First-principles data

Task: estimate the r2SCAN+rVV10 result for the reaction O-Ta(NMe2)4* + NH2 → O-Ta(NMe2)3(NMeCH2)* + NH3 (hydrogen abstraction by a radical; following O-H* + Ta(NMe2)5 → O-Ta(NMe2)4* + HNMe2; the grafted Ta is bonded to one O of the surface) on hydroxylated α-cristobalite SiO2(101) (single silanols, 4.9 OH/nm²) (A_cell = 1.63 nm²) (remark: so low a frequency is only rough).
Answer: lower bound on the transition state's imaginary frequency 131 cm-1